Calculated properties

When a top Mg atom (originally bonded to 5 Cl) carrying 1 N2H4 on MgCl2(10-14) surface (1.56 nm² supercell) is calculated with r2SCAN+rVV10, the Bader charge of the Mg atom is 1.74 e, the summed ligand Bader charge is 0.01 e, the outward displacement of the Mg atom is 0.27 Å, the shortest Mg–surface bond length is 2.44 Å and the no. of Mg-surface bonds left is 5.